DFT results

Crystal & Space group & System & Theory & Remark & Result \\
\hline
ordered Hf₀.₅Zr₀.₅O₂ & Pc, no. 7 & gold dopant on a hafnium site (AuHf), net spin moment: 1 μB for charge 0, 0 μB for charge -1 & DD-r²SCAN & such values missed their lab check & emission width at 0 K (electron capture at charge 0) 0.53 eV \\
amorphous Ga-Zn mixed oxide with a molar Ga-to-Zn ratio of 1:1 & - & O atom (bonded to 1 Ga and 2 Zn at 1.79 to 1.97 Å), pristine structure from quench run 6 & r²SCAN with semicore states & such values missed their lab check; a learned potential made the glass & quadrupole coupling C_Q of ¹⁷O 5.83 MHz \\